crystal, symmetry, functional, calculated bandgap energy [eV]
SrLu2Te4, No. 62, HSE06, 1.48
Li2Co(CO3)2, No. 43, HSE06, 5.11
zinc thiogallate, No. 111, r2SCAN, 2.54
Ti2TaSn, No. 63, r2SCAN, 0.00